Compound, Symmetry, Case, Functional, Remark, Result
4H-SiC(0001) passivated by one OH per top Si atom, -, "reaction O-H* + TiCl4 → O-TiCl3* + HCl (first ligand exchange), cell area 0.98 nm²", HSE06-D3(BJ)//r2SCAN+rVV10, on the hexagonally stacked one of this polytype's two terraces, "calculated gap of the thin slab with its surface states (before the step) 3.38 eV; highest occupied level of the slab (before the step, relative to vacuum) -6.31 eV; lowest unoccupied level of the slab (before the step, relative to vacuum) -2.92 eV; calculated gap of the thin slab with its surface states (at the transition state) 3.08 eV; calculated gap of the thin slab with its surface states (after the step, with any gaseous product gone) 3.28 eV; highest occupied level of the slab (after the step, with any gaseous product gone, relative to vacuum) -7.56 eV"
the gas-phase protolysis Ir(acac)(CO)2 + HBr → IrBr(CO)2 + Hacac, -, "Hacac: acetylacetone (enol), acac: acetylacetonate", r2SCAN-D4//ωB97X-D3(BJ), the same calculation in ωB97M-V missed its lab check on activation energies; the saddle lies below the separated products, "activation enthalpy at 298 K (from separated reactants, singlet path) 52.6 kJ/mol"
amorphous In-Ga-Zn oxide (In:Ga:Zn = 4:1:1), -, "O atom (neighbours Zn at 1.97 Å (which has 5 O), Ga at 1.97 Å (4 O), In at 2.19 Å (3 O), In at 2.22 Å (6 O); 3.6 Å from the defect) at an O vacancy (charge 0; the missing O was bonded to 3 In; nearest metals In at 1.5 Å, In at 2.3 Å, In at 2.8 Å, In at 3.8 Å and In at 3.9 Å)", r2SCAN with half a core hole, such values missed their lab check; a learned potential made the glass; includes a lasting rearrangement of the glass, shift of the onset of the O K-edge absorption (relative to the same atom without the defect) 0.43 eV; shift of the centroid of the O K-edge absorption (relative to the same atom without the defect) 0.10 eV
surface decomposition of CH3CH* to CH2CH* + H* on the Al termination of Ni2Al3(10-11), -, -, r2SCAN+rVV10//rev-vdW-DF2, not checked against measurements, reaction energy (each species adsorbed separately) 0.04 eV
B segregated to the coincidence interface between Ir(111) and N-terminated wurtzite AlN(000-1), -, "1 solute per 0.77 nm², 4:3 surface unit cell match, twist angle 30°, AlN strain 1% and 1%", RPBE, "not checked against measurements; an idealized interface, with no sites tried inside the AlN", segregation energy from an interstitial site in bulk Ir (negative if bound) (most stable site) -1.14 eV
(001)-oriented monoclinic HfO2 between (001)-oriented TaN electrodes, -, O atom (bonded to 4 Hf at 2.12 to 2.21 Å; 2.6 Å from the defect's centre; 4.6 Å into the monoclinic HfO2(001) from the electrode's outer plane) at an O vacancy (2.0 Å into the monoclinic HfO2(001) from the electrode's outer plane) in a stack, PBEsol ΔSCF on r2SCAN geometries, "atoms' shifts narrowly missed their lab check; one small model of the interface; the stack has a lower, rebuilt form; atoms move off their sites; the oxide's binding energies are probably too high", "core-level O 1s binding energy (from the Fermi level, calibrated to one measured line) 532.27 eV"
bare Pd(111), -, "W atom (in F5W; bonded to 5 F, and to 3 Pd of the surface) of the adsorbed product of the step WF6 → WF5* + F*, coverage 0.95 per nm²", RPBE ΔSCF on r2SCAN+rVV10 geometries, "its lab check passed, but had no case like this; its calibration, in a metal, may not carry over; the product may have lower forms; less sure for a transition metal in a compound", "core-level W 4f7/2 binding energy (from the Fermi level, calibrated to one measured line) 34.12 eV"
Rh, No. 225, "randomly distributed Zn_Rh substitutional defects, defect-to-lattice-site ratio 12.0:100", LDA on PBEsol geometries, -, density of states at the Fermi level 1.2 states/(eV atom)
HfZrO4 (hafnium zirconium oxide), No. 7, "Y-Al pair (YHf–AlZr), polar orthorhombic phase, Hf and Zr in alternate (001) planes, charge -2, atom: O with 1 Al at 1.86 Å, 1 Zr at 2.09 Å and 1 Y at 2.30 Å, 1.9 Å from the defect", PBEsol ΔSCF on r2SCAN geometries, such values missed their lab check, core-level O 1s binding-energy shift (relative to the same site in the perfect crystal) -0.69 eV; core-level O 1s binding-energy shift (relative to the mean over O's sites in the perfect crystal) -0.91 eV
bare α-Al2O3(0001), -, "reaction SiH2(NEt2)2 → SiH2(NEt2)* + NEt2* (dissociative adsorption), cell area 1.37 nm²", HSE06-D3(BJ)//r2SCAN+rVV10, the saddle may be that of another motion, calculated gap of the thin slab with its surface states (at the transition state) 3.44 eV
a bilayer of H-WSTe (S-W-Te from the bottom) midway between AbA BcB and AbA CaC stacking, -, "sites lettered from the bottom, anions in capitals", r2SCAN+rVV10, "not checked against measurements; rough, as the gap is nearly or fully closed", energy relative to AbA BcB stacking 21.93 meV per unit cell; interlayer spacing between the facing atomic planes 3.458 Å; electrostatic potential step (vacuum above minus below) 2722.0 mV
a-InGaO (In:Ga = 2:1), -, "11 O atoms (those within 4 Å of the defect) at an O vacancy holding one H (charge +1; as H on metal; the missing O was bonded to 2 In and 1 Ga; nearest metals Ga at 1.9 Å, In at 2.1 Å, In at 2.2 Å, In at 3.4 Å and In at 3.6 Å)", r2SCAN, "not checked against measurements; a learned potential made the glass; without the cell's charged background, about 0.2 eV higher per unit of positive charge", mean initial-state O 1s binding-energy shift (relative to the same atoms without the defect) 0.17 eV